Task: estimate the r2SCAN+rVV10 result for a Zr(0001) coating on B-terminated aluminium diboride-type HfB2(0001).
Answer: work of separation 8.21 J/m², work of adhesion (at most twice the metal's surface energy) 3.90 J/m², contact angle 0 degrees and spacing 1.73 Å

Q: What does r2SCAN+rVV10 give for Fddd Sc2Te3(001) on Amm2 BaTiO3(010)?
A: The work of separation is 1.28 J/m², the shortest distance across is 1.92 Å and the interface dipole is 0.72 eV.

Task: estimate the r2SCAN+rVV10 result for P63/mmc Ti(10-10) on R-3c Ba3W2O9(11-20) (remark: this method failed a lab check: work of separation).
Answer: work of separation 1.78 J/m²

Task: estimate the r2SCAN+rVV10 with HSE06 band edges result for orthorhombic Ir3Si4(100) on a hexagonal InN(10-10) substrate (remark: this method failed a lab check: a barrier's change between two metals on one substrate).
Answer: electron barrier -0.78 eV and hole barrier 1.46 eV

Q: What does r2SCAN with HSE06 band edges give for YZn on AlN(10-10) (remark: this method failed its lab check)?
A: The electron barrier is 2.42 eV and the hole barrier is 3.18 eV.

Q: What does r2SCAN meta-GGA give for a Gd3Si5 contact to SiGe(110)?
A: The interface energy is 0.72 J/m².

Task: estimate the r2SCAN+rVV10 with dielectric-dependent hybrid r2SCAN band edges result for B3 AlSb(110)/cubic InAs(110) (remark: this method missed its lab check).
Answer: conduction offset (film less substrate) 1.56 eV
As measured, the interface of AlSb with InAs has a conduction band offset of 1.35 eV (AlSb's edge is the higher, InAs Gamma minimum to AlSb X minima).

Q: What does HSE06 + spin-orbit coupling give for GaSb/In0.875Al0.125As on GaSb(001)?
A: The electron barrier from the first layer into the second is -0.729 eV, the hole barrier from the first layer into the second is 0.588 eV, the calculated first layer's gap is 0.589 eV and the calculated second layer's gap is 0.448 eV.

Q: What does r2SCAN+rVV10 with HSE06 band edges give for cubic PbSe(100)/cubic Sc2O3(100)?
A: The valence offset (film less substrate) is 3.01 eV.

Task: estimate the r2SCAN with HSE06 band edges result for a Zr2Ga contact to BeTe(001) (remark: this method failed its lab check).
Answer: electron barrier 1.75 eV and hole barrier 0.66 eV

Q: What does r2SCAN+rVV10 give for tetragonal CaHI(001) covered by tetragonal CuAl2(110)?
A: The shortest distance across is 3.15 Å and the interface dipole is 0.68 eV.

Task: estimate the r2SCAN+rVV10 result for Cmcm ZrSi2(021) on F-43m GaP(110) (remark: this method failed a lab check: work of separation).
Answer: work of separation 1.55 J/m²

Q: What does a dielectric-dependent hybrid + spin-orbit coupling give for β-Al0.25Ga1.75O3/β-Al0.75In0.25GaO3 on β-Al0.25Ga1.75O3(010) (remark: this method failed a lab check: barrier for holes)?
A: The hole barrier from the first layer into the second is 0.024 eV.

Task: estimate the r2SCAN+rVV10 with HSE06 band edges result for trigonal CaO2H2(0001)/monoclinic BaBiO3(20-1).
Answer: valence offset (film less substrate) -3.04 eV and conduction offset (film less substrate) 2.52 eV

Task: estimate the r2SCAN with HSE06 band edges result for a NiAs contact to BP(001) (remark: this method failed a lab check: a barrier's change between two contacts on one III–V crystal; this method failed a lab check: a barrier's change between two nitrides or other such compounds on Si or Ge).
Answer: electron barrier 1.37 eV and hole barrier 0.57 eV

Q: What does r2SCAN+rVV10 with HSE06 band edges give for a NiAl(110) coating on BaO-terminated cubic perovskite-type BaSnO3(001)?
A: The electron barrier is -0.19 eV.

Q: What does r2SCAN with HSE06 band edges give for a PdSn3 contact to c-BN(110) (remark: this method failed its lab check)?
A: The electron barrier is 2.42 eV and the hole barrier is 3.36 eV.

Task: estimate the r2SCAN+rVV10 result for zinc-blende BN(110) covered by tetragonal NbPd3(112).
Answer: shortest distance across 2.13 Å and interface dipole -0.22 eV

Task: estimate the r2SCAN+rVV10 result for the ML WSi2N4/Ir(110) interface.
Answer: unrelaxed work of separation 0.717 J/m², spacing 2.544 Å, work function of the contact 5.010 eV and change of vacuum level on adding the sheet -1.196 eV

Q: What does r2SCAN+rVV10 with HSE06 band edges give for cubic CsF(100)/cubic InSb(100)?
A: The valence offset (film less substrate) is -3.84 eV and the conduction offset (film less substrate) is 3.42 eV.

Task: estimate the dielectric-dependent hybrid r2SCAN result for AlInP2 in No. 115.
Answer: calculated band gap with spin-orbit coupling 2.40 eV
Experiment gives Al0.5In0.5P (alloy, F-43m) a smallest direct gap of 2.61 eV (film, 6e+17 carriers per cm³, p-type cladding layer in laser structure, photoreflectance).

Q: What does r2SCAN+rVV10 with HSE06 band edges give for B3 BeTe(110)/tetragonal ZnSnAs2(110), lattice match 4 (remark: this method missed its lab check)?
A: The valence offset (film less substrate) is -0.59 eV and the conduction offset (film less substrate) is 1.15 eV.

Task: estimate the r2SCAN+rVV10 with HSE06 band edges result for m-LaVO4(010)/cubic AlAs(110).
Answer: valence offset (film less substrate) -3.77 eV and conduction offset (film less substrate) -0.63 eV

Q: What does r2SCAN+rVV10 give for rhombohedral MoS2(0001) covered by hexagonal WC(10-11)?
A: The shortest distance across is 2.42 Å and the interface dipole is -0.63 eV.